Simulation summary

Bis(ethylbenzene)molybdenum adsorbed on amorphous HfO2 with no terminating surface groups (1.19 nm² cell, gas at 10 Pa) was studied in transition-state theory on r2SCAN+rVV10 (remark: crowded by its periodic images; one patch of a glass that a learned potential made), where its log10 of the equilibrium fractional coverage by the intact molecule, ignoring reactions (250 °C) equals -0.4.